{"compound": "Cs3EuF7", "space_group": "Cm", "system": "151Eu Mössbauer spectrum", "method": "r²SCAN", "isomer shift at Eu nuclei (EuF₃ standard) [mm/s]": 9.5}
{"compound": "Rb₂EuI₄", "space_group": "Pbam, No. 55", "system": "151Eu Mössbauer effect", "method": "r²SCAN+rVV10", "isomer shift at Eu nuclei (EuF₃ standard) [mm/s]": -13.8, "Eu Mössbauer quadrupole coupling constant e²qQ [mm/s]": -8.14, "electric field gradient V_zz at Eu [×10²¹ V/m²]": -6.48, "Eu quadrupolar asymmetry parameter η_Q": 0.79}
{"compound": "Sr₂EuTl₃", "space_group": "P4/mmm, No. 123", "system": "151Eu Mössbauer effect", "method": "r²SCAN", "isomer shift at Eu nuclei (EuF₃ standard) [mm/s]": -8.7, "Eu Mössbauer quadrupole coupling constant e²qQ [mm/s]": 1.89, "electric field gradient V_zz at Eu [×10²¹ V/m²]": 1.50, "Eu quadrupolar asymmetry parameter η_Q": 0.02}
{"compound": "EuBi₂S₄", "space_group": "Pnma, No. 62", "system": "151Eu Mössbauer effect", "method": "r²SCAN", "isomer shift at Eu nuclei (EuF₃ standard) [mm/s]": -12.0, "Eu Mössbauer quadrupole coupling constant e²qQ [mm/s]": -4.51, "electric field gradient V_zz at Eu [×10²¹ V/m²]": -3.59, "Eu quadrupolar asymmetry parameter η_Q": 0.57}
{"compound": "EuSO4", "space_group": "Pnma", "system": "151Eu Mössbauer spectrum", "method": "r²SCAN", "isomer shift at Eu nuclei (EuF₃ standard) [mm/s]": -15.9, "Eu Mössbauer quadrupole coupling constant e²qQ [mm/s]": 12.02, "electric field gradient V_zz at Eu [×10²¹ V/m²]": 9.56, "Eu quadrupolar asymmetry parameter η_Q": 0.80}
{"compound": "CH₃EuO₇S", "space_group": "P4₁, No. 76", "system": "151Eu Mössbauer effect", "method": "r²SCAN+rVV10", "isomer shift at Eu nuclei (EuF₃ standard) [mm/s]": 0.4}
{"compound": "Eu₂PI", "space_group": "R3̄m, No. 166", "system": "151Eu Mössbauer effect", "method": "r²SCAN+rVV10", "isomer shift at Eu nuclei (EuF₃ standard) [mm/s]": -10.1, "Eu Mössbauer quadrupole coupling constant e²qQ [mm/s]": 6.60, "electric field gradient V_zz at Eu [×10²¹ V/m²]": 5.25, "Eu quadrupolar asymmetry parameter η_Q": 0.00}
{"compound": "Rb₃EuV₂O₈", "space_group": "P3̄m1, No. 164", "system": "151Eu Mössbauer effect", "method": "r²SCAN", "isomer shift at Eu nuclei (EuF₃ standard) [mm/s]": 2.0}
{"compound": "CaEuPd₄Tl₂", "space_group": "P6̄m2, No. 187", "system": "151Eu Mössbauer effect", "method": "r²SCAN", "isomer shift at Eu nuclei (EuF₃ standard) [mm/s]": -6.1, "Eu Mössbauer quadrupole coupling constant e²qQ [mm/s]": -8.85, "electric field gradient V_zz at Eu [×10²¹ V/m²]": -7.04, "Eu quadrupolar asymmetry parameter η_Q": 0.00}
{"compound": "PbEuI₄", "space_group": "C2/m, No. 12", "system": "151Eu Mössbauer effect", "method": "r²SCAN+rVV10", "isomer shift at Eu nuclei (EuF₃ standard) [mm/s]": -13.2, "Eu Mössbauer quadrupole coupling constant e²qQ [mm/s]": 1.35, "electric field gradient V_zz at Eu [×10²¹ V/m²]": 1.08, "Eu quadrupolar asymmetry parameter η_Q": 0.13}
{"compound": "EuWF₆", "space_group": "C2/m, No. 12", "system": "151Eu Mössbauer effect", "method": "r²SCAN", "isomer shift at Eu nuclei (EuF₃ standard) [mm/s]": -10.0}
{"compound": "EuCu₄P₃", "space_group": "P4/mmm, No. 123", "system": "151Eu Mössbauer effect", "method": "r²SCAN", "isomer shift at Eu nuclei (EuF₃ standard) [mm/s]": -9.0, "Eu Mössbauer quadrupole coupling constant e²qQ [mm/s]": 1.05, "electric field gradient V_zz at Eu [×10²¹ V/m²]": 0.84, "Eu quadrupolar asymmetry parameter η_Q": 0.00}